Simulation summary

## (20-3)-oriented Ho5S7 surface (space group C2/m)
r²SCAN results
work function Φ: 3.86 eV

## perovskite TbGaO3
r²SCAN+U results
formation energy from the elements: -3.10 eV atom⁻¹

## Pr3O4Br (space group Cmcm)
r²SCAN results
remark: without LO-TO splitting
maximum zone-center phonon frequency (no LO-TO splitting): 567 1/cm

## VFe4Co (space group P4/mmm)
r²SCAN results
B0: 166 GPa